amorphous oxide of Ga and Zn in the atomic ratio 1:5, O atom (bonded to 4 Zn; 3.58 Å from the defect) at interstitial H (charge +1; as a hydroxyl; nearest metals Zn at 2.5 Å, Zn at 2.5 Å, Ga at 2.7 Å, Zn at 2.9 Å and Zn at 3.3 Å) / HSE06 on r2SCAN geometries (remark: such values missed their lab check; a learned potential made the glass) / ¹⁷O quadrupolar coupling constant C_Q: 2.93 MHz
amorphous oxide of Ga and Zn in the atomic ratio 5:1, O atom (bonded to 3 Ga; 3.27 Å from the defect) at an O vacancy holding one H (charge -1; as H on metal; the missing O was bonded to 3 Ga; nearest metals Ga at 1.9 Å, Ga at 2.0 Å, Ga at 2.5 Å, Ga at 2.9 Å and Zn at 3.0 Å) / LAK on r2SCAN geometries (remark: such values missed their lab check; a learned potential made the glass; metals trap two of the electrons; includes a lasting rearrangement of the glass; the sign means little, as η is near 1) / ¹⁷O quadrupolar coupling constant C_Q: 3.50 MHz
amorphous oxide with a metal composition of In:Ga:Zn = 1:4:1, O atom (bonded to 3 Ga and 1 Zn; to 1 In and 2 Ga without the defect; 2.60 Å from the defect) at interstitial H (charge -1; as H on metal; nearest metals In at 1.8 Å, Ga at 2.2 Å, Ga at 2.5 Å, Ga at 2.7 Å and In at 2.8 Å) / HSE06 on r2SCAN geometries (remark: such values missed their lab check; a learned potential made the glass; usually not the lowest form at this charge; includes a lasting rearrangement of the glass) / ¹⁷O quadrupolar coupling constant C_Q: -3.25 MHz
amorphous In-Ga-Zn oxide (In:Ga:Zn = 5:1:6), O atom (bonded to 3 In and 1 Zn; 3.11 Å from the defect) at interstitial H (charge -1; as H on metal; nearest metals Zn at 1.7 Å, In at 1.9 Å, Zn at 2.2 Å, Zn at 3.3 Å and In at 3.5 Å) / DFT-r2SCAN (remark: such values missed their lab check; a learned potential made the glass; usually not the lowest form at this charge; the sign means little, as η is near 1) / ¹⁷O quadrupolar coupling constant C_Q: -1.63 MHz / asymmetry parameter of the nuclear quadrupole interaction: 0.92
amorphous Ga-Zn oxide (Ga:Zn = 2:1), O atom (neighbours Ga at 1.86 Å (which has 4 O), Ga at 1.89 Å (4 O), Ga at 2.00 Å (4 O); 2.58 Å from the defect) at an O vacancy holding one H (charge +1; as H on metal; the missing O was bonded to 2 Ga and 1 Zn; nearest metals Ga at 1.7 Å, Zn at 1.8 Å, Ga at 3.0 Å, Zn at 3.3 Å and Ga at 3.5 Å) / LAK on r2SCAN geometries (remark: such values missed their lab check; a learned potential made the glass) / ¹⁷O quadrupolar coupling constant C_Q: 5.04 MHz / asymmetry parameter of the nuclear quadrupole interaction: 0.13
amorphous oxide with a metal composition of In:Ga:Zn = 2:3:1, O atom (bonded to 3 Ga; 2.48 Å from the defect) at an O vacancy holding one H (charge -1; as H on metal; the missing O was bonded to 2 In and 2 Ga; nearest metals In at 1.6 Å, In at 2.1 Å, Ga at 2.2 Å, Ga at 2.3 Å and Zn at 3.4 Å) / HSE06 on r2SCAN geometries (remark: such values missed their lab check; a learned potential made the glass; metals trap two of the electrons, and in HSE06 such forms are almost never as stable as charge +1) / ¹⁷O quadrupolar coupling constant C_Q: 4.76 MHz
amorphous oxide with a metal composition of In:Ga:Zn = 2:1:3, O atom (bonded to 1 In and 3 Zn; 3.61 Å from the defect) at an O vacancy holding one H (charge -1; as H on metal; the missing O was bonded to 1 In and 3 Zn; nearest metals Zn at 2.0 Å, Zn at 2.2 Å, In at 2.2 Å, Zn at 2.4 Å and Zn at 3.2 Å) / LAK on r2SCAN geometries (remark: such values missed their lab check; a learned potential made the glass; it may ionize in a larger cell; metals trap two of the electrons, and in HSE06 such forms are almost never as stable as charge +1) / ¹⁷O quadrupolar coupling constant C_Q: -1.23 MHz
amorphous-phase Ga<sub>2</sub>O<sub>3</sub>, O atom (bonded to 3 Ga at 1.84 to 1.96 Å), quenched, defect-free, sample ID 8 / HSE06 on r2SCAN geometries (remark: such values missed their lab check; a learned potential made the glass) / ¹⁷O quadrupolar coupling constant C_Q: 3.18 MHz
amorphous In-Ga-Zn oxide (In:Ga:Zn = 3:2:1), O atom (bonded to 3 Ga; 2.99 Å from the defect) at an O vacancy holding one H (charge -1; as H on metal; the missing O was bonded to 2 In and 1 Ga; nearest metals Ga at 1.7 Å, In at 1.8 Å, In at 2.2 Å, Ga at 3.1 Å and Ga at 3.4 Å) / LAK on r2SCAN geometries (remark: such values missed their lab check; a learned potential made the glass; it may ionize in a larger cell; metals trap two of the electrons, and in HSE06 such forms are almost never as stable as charge +1) / ¹⁷O quadrupolar coupling constant C_Q: 4.59 MHz
amorphous-phase InGaZnO<sub>4</sub>, O atom (bonded to 1 In and 2 Ga; 2.90 Å from the defect) at an O vacancy holding two H (charge 0; as one H on metal and a hydroxyl; the missing O was bonded to 3 In; nearest metals In at 2.0 Å, In at 2.2 Å, In at 2.3 Å, Zn at 3.0 Å and In at 3.2 Å) / DFT-r2SCAN (remark: such values missed their lab check; a learned potential made the glass; includes a lasting rearrangement of the glass) / ¹⁷O quadrupolar coupling constant C_Q: 5.34 MHz / asymmetry parameter of the nuclear quadrupole interaction: 0.12
amorphous In-Ga oxide (In:Ga = 1:5), O atom (bonded to 1 In and 2 Ga; to 3 Ga without the defect; 2.58 Å from the defect) at an O vacancy (charge +2; the missing O was bonded to 1 In and 2 Ga; nearest metals Ga at 2.1 Å, Ga at 2.4 Å, In at 2.5 Å, Ga at 3.6 Å and Ga at 3.6 Å) / HSE06 on r2SCAN geometries (remark: such values missed their lab check; a learned potential made the glass; includes a lasting rearrangement of the glass) / ¹⁷O quadrupolar coupling constant C_Q: -5.91 MHz
amorphous oxide with a metal composition of In:Ga:Zn = 1:1:4, O atom (of a hydroxyl; neighbours Ga at 1.92 Å (which has 4 O), Zn at 2.11 Å (5 O), Zn at 2.19 Å (4 O); H at 0.987 Å; 0.99 Å from the defect) at interstitial H (charge -1; as a hydroxyl; nearest metals Ga at 2.5 Å, Zn at 2.6 Å, Zn at 2.6 Å, Zn at 2.9 Å and Ga at 2.9 Å) / HSE06 on r2SCAN geometries (remark: such values missed their lab check; a learned potential made the glass; it may ionize in a larger cell; metals trap two of the electrons, and in HSE06 such forms are almost never as stable as charge +1) / ¹⁷O quadrupolar coupling constant C_Q: -5.18 MHz / asymmetry parameter of the nuclear quadrupole interaction: 0.76
amorphous In-Ga oxide (In:Ga = 3:1), O atom (bonded to 4 In at 2.15 to 2.21 Å), defect-free, quenched sample 5 / HSE06 on r2SCAN geometries (remark: such values missed their lab check; a learned potential made the glass) / ¹⁷O quadrupolar coupling constant C_Q: -1.73 MHz
amorphous In-Zn oxide (In:Zn = 5:1), O atom (bonded to 3 In and 1 Zn at 1.95 to 2.47 Å), defect-free, quenched sample 5 / HSE06 on r2SCAN geometries (remark: such values missed their lab check; a learned potential made the glass; the sign means little, as η is near 1) / ¹⁷O quadrupolar coupling constant C_Q: 2.17 MHz
amorphous oxide with a metal composition of In:Ga:Zn = 4:1:1, O atom (bonded to 3 In and 1 Zn; 3.88 Å from the defect) at interstitial H (charge -1; as a hydroxyl; nearest metals In at 2.6 Å, In at 2.7 Å, In at 2.7 Å, In at 3.0 Å and In at 3.1 Å) / HSE06 on r2SCAN geometries (remark: such values missed their lab check; a learned potential made the glass; it may ionize in a larger cell; metals trap two of the electrons, and in HSE06 such forms are almost never as stable as charge +1) / ¹⁷O quadrupolar coupling constant C_Q: -2.42 MHz
amorphous oxide of In and Zn in the atomic ratio 1:1, O atom (bonded to 3 In and 1 Zn; 2.87 Å from the defect) at an O vacancy holding two H (charge +2; as one H on metal and a hydroxyl; the missing O was bonded to 3 In and 1 Zn; nearest metals Zn at 1.8 Å, In at 2.2 Å, In at 2.3 Å, In at 2.8 Å and In at 3.0 Å) / HSE06 on r2SCAN geometries (remark: such values missed their lab check; a learned potential made the glass) / ¹⁷O quadrupolar coupling constant C_Q: -0.98 MHz